We ran DFT (r2SCAN) on RuCo$_3$Si$_8$ (No. 166) (at 7.5 GPa) and found that its electronic density of states near the Fermi level (within about 0.4 eV) is 0.304 states/eV per atom. We ran PET-OMat-S (machine-learned potential) on tetragonal CeCu2SiGe (#107) (+1.6% (100) biaxial strain) and found that its cell volume per atom is 17.3 A^3/atom. We ran DFT-PBE on W$_2$MnFe (No. 123) and found that its cell volume per atom is 13.6 A^3/atom. We ran DFT (LDA) on Al$_2$Ni (No. 164) and found that its E$_f$ is -0.32 eV per atom.